At the ωB97M-V//ωB97X-D3(BJ) level, the gas-phase dissociation SiCl(NHMe) → SiCl + NHMe (remark: not checked against measurements) shows a bond strength (BDE, 0 K) of 4.34 eV. At the r2SCAN-D4//ωB97X-D3(BJ) level, the reaction SiFClBr(g) → SiFBr(g) + Cl(g) (remark: not checked against measurements) shows a bond strength (BDE, 0 K) of 3.09 eV. According to B2GP-PLYP-D3(BJ)//ωB97X-D3(BJ), the gas-phase dissociation GeH3(iBu) → GeH3 + iBu (remark: not checked against measurements) has a bond strength (BDE, 0 K) of 3.20 eV. According to r2SCAN-D4//ωB97X-D3(BJ), the gas-phase dissociation TeCl(OMe) → TeCl + OCH3 (remark: not checked against measurements) has a bond strength (BDE, 0 K) of 2.05 eV. At the r2SCAN-D4//ωB97X-D3(BJ) level, the reaction TaCl5(CO)(g) → TaCl4(CO)(g) + Cl(g) (remark: not checked against measurements) shows a bond strength (BDE, 0 K) of 3.50 eV. According to r2SCAN-D4//ωB97X-D3(BJ), the gas-phase dissociation Mn(MeCp) → Mn + MeCp (remark: not checked against measurements) has a bond strength (BDE, 0 K) of 2.74 eV. According to ωB97M-V//ωB97X-D3(BJ), the gas-phase dissociation SiH3(dmae) → SiH3 + dmae (dmae: 2-dimethylaminoethoxo) (remark: not checked against measurements) has a bond strength (BDE, 0 K) of 4.75 eV. At the ωB97M-V//ωB97X-D3(BJ) level, the loss of PH3 from ScCl3(PH3) to give ScCl3 in the gas phase (remark: not checked against measurements) shows a bond strength (BDE, 0 K) of 0.87 eV.